{"formula": "Si(100)-(2×1), with one H on each dimer atom", "case": "band of the scissor of CH2 bonded to two C (mixed with the antisymmetric deformation of CH3 bonded to O; one mode per cell) at the reacting site after the step Si-H* + Si(nPr)(OMe)3 → Si-Si(nPr)(OMe)2* + MeOH, 1.2 nm² cell", "xc": "r2SCAN+rVV10", "remark": "the product may have lower forms", "vibrational frequency in the harmonic approximation [1/cm]": 1464}
{"formula": "α-quartz SiO2", "sg": "P3_221", "case": "B(Si)-V(O) complex, charge +1, C1 symmetry, local vibrational mode: the 3rd highest of 4, in a phonon gap", "xc": "RPBE at r2SCAN's lattice", "remark": "its lab check passed, but had no case like this", "vibrational frequency in the harmonic approximation [1/cm]": 898}